Computed values

- baddeleyite-type hafnium oxide, F$_\text{O}$-Sc$_\text{Hf}$ complex, charge -1, spin 1/2, on the O site with 3 Hf at a mean 2.08 Å, about C1 symmetry, nucleus: Hf with 7 O at 2.05 to 2.24 Å, 3.39 Å from the atom with the most spin: r²SCAN on HSE06 geometries (remark: hardly checked against measurements for such a metal; the orbital term is left out, and may be large; the isotropic part lacks core polarization) isotropic ¹⁷⁷Hf hyperfine coupling a 14.5 MHz, axial ¹⁷⁷Hf hyperfine coupling b (A∥ = a + 2b) -0.98 MHz